Computed values

According to HSE06+D3, CH4 (I-43m) (under 1.5 GPa) has an average distance from each atom to its closest neighbor of 1.087 Å, a shortest center-to-vertex distance in the C coordination polyhedron of 1.087 Å and a largest C–ligand distance in the first coordination shell of 1.087 Å.

According to r2SCAN meta-GGA, Ti3N (titanium nitride) (Cmmm) (using the Ti3O cell parameters) has an average distance from each atom to its closest neighbor of 2.056 Å and an average nearest-neighbor distance at the 6-coordinate N site of 2.075 Å.

At the r2SCAN meta-GGA level, the Sc-Ag-Zn-Al compound ScAgZnAl (F-43m) (under biaxial strain of +3% in the (001) plane, other dimensions fixed) shows an average distance from each atom to its closest neighbor of 2.856 Å, a shortest center-to-vertex distance in the Zn coordination polyhedron of 2.856 Å and a largest Zn–ligand distance in the first coordination shell of 2.856 Å.

According to r2SCAN meta-GGA, the Pd-Al compound PdAl (Pm-3m) (using the PdCu cell parameters) has an average distance from each atom to its closest neighbor of 2.581 Å and an average nearest-neighbor distance at the 8-coordinate Al site of 2.581 Å.